Calculated properties

α-cristobalite SiO2(101) with 4.9 single silanols per nm², band of the bend of OH bonded to Si (the higher in wavenumber of 2 such; one mode per cell) at the reacting site before the step Hf-O-H* + ZnEt2 → Hf-O-ZnEt* + C2H6 (earlier: HfCl4 binds at O-H and loses Cl as HCl, then H2O replaces the grafted group's Cl with OH, releasing HCl (three times)), 1.6 nm² cell | DFT (PBEsol) (remark: not checked against measurements; rough, from few k-points) | infrared intensity (per cell, summed over both in-plane directions): 40 km/mol